- Mo5Ge3 (space group I4/mcm), (110)-oriented surface: RPBE RPBE-calculated hydrogen adsorption energy ΔE_H* -0.48 eV
- AcRuSn2 (space group P2_1/m), (001)-oriented surface: RPBE RPBE-calculated hydrogen adsorption energy ΔE_H* 0.08 eV, DFT-RPBE CO adsorption energy -0.46 eV, E_ads(H) − E_ads(CO) (RPBE) 0.54 eV